First-principles data

As2CuLuMg in P3m1 by HSE -> volume 20 Å³/atom
SrZn3 in P63/mmc by GGA-PBE -> density 5.03 g/cm³, energy above competing phases 51 meV/atom, cohesive energy 1.42 eV/atom, states at Fermi level 0.51 per eV per atom
Cu4InMg in F-43m by phonons alone in r²SCAN, at 300 K -> mean free path of electrons at 300 K in r2SCAN 10.8 nm
HfS2 in R-3m by r²SCAN -> mean electron mass 0.64 m_e
IrO4Rh in I41md by r²SCAN -> density 9.47 g/cm³, cohesive energy 4.96 eV/atom, states at Fermi level 0.508 per eV per atom
BeS4Zn3 in Pm by r²SCAN -> mean electron mass 0.25 m_e
FO7Ta3 in P2/c by r²SCAN+rVV10 -> net moment 0.0 μB/atom
PdSe2Zr in P3m1 by r²SCAN -> net moment 0.0 μB/atom